Computed values

Formula	System	Theory	Remark	Result
solid La(hmds)(C5Me5)2	P-3 phase, molecular solid, 6 formula units in each primitive cell	rev-vdW-DF2	this method missed its lab check on differences between like compounds; this functional's sublimation energies depend on the pseudopotentials	electronic sublimation energy (no vibrational corrections) 150.2 kJ/mol; sublimation enthalpy at 298 K from the static energy with a −2RT correction 145.2 kJ/mol; energy required to separate the crystal into isolated molecules frozen at their crystal geometry 157.9 kJ/mol; energy change on relaxing an isolated molecule from its crystal geometry -7.7 kJ/mol
monoclinic HfO2	complex formed by tin incorporated on the hafnium sublattice and tantalum incorporated on the hafnium sublattice, total spin moment of 0 μB in the -1 charge state and 1 μB in the -2 charge state, with a metastable structure in the -1 charge state	DD-r²SCAN + one-dimensional multiphonon theory with HSE06 coupling	such values missed their lab check badly, and real capture can be far faster	direct multiphonon electron capture cross-section at 300 K, charge state -1 2.5e-16 cm²
(0001) surface of β-Si3N4 with OH and NH coverages of 6.0 and 6.0 nm⁻²	B atom (bonded to 3 Cl, and to O of the surface) of intact adsorbed BCl3, 0.67 nm⁻² coverage	r²SCAN on r²SCAN+rVV10 geometries	the surface is metastable, as it has a lower form; a bond of the surface opens	ground-state Bader charge of B 2.14 e; Bader charge of B with the core hole (hole charge included) 1.03 e; screening electrons gained by the adsorbate with the core hole (Bader count, which overstates charge transfer) 0.39
amorphous multicomponent oxide with In, Ga and Zn cations in a mole ratio of 2:1:1	O atom (bonded to 2 In, 1 Ga and 1 Zn at 1.82 to 2.40 Å), pristine, quenched model 8	r²SCAN with semicore states	such values missed their lab check; a learned potential made the glass	¹⁷O quadrupolar coupling constant C_Q -3.15 MHz